Computed values

antiferrodistortive strontium titanate, point defect Co(Ti), charge -1, spin 2, about C1 symmetry, nucleus: Ti with 6 O at 1.87 to 2.04 Å, 3.88 Å from the atom with the most spin | hybrid DFT (HSE06) (remark: hardly checked against measurements for such a metal; the ground state is unsure; some of the distortion may be the host's own) | A_iso(⁴⁷Ti) -1.59 MHz | ⁴⁷Ti anisotropic hyperfine coupling b (A∥ = a + 2b) -0.29 MHz
Os (P63/mmc), Co on Os's site at the I2 stacking fault on (0001) | RPBE on r2SCAN geometries (remark: not checked against measurements; the reference site may not be converged; this method finds another magnetic state) | segregation energy at the site closest to the fault plane (negative = bound) -0.117 eV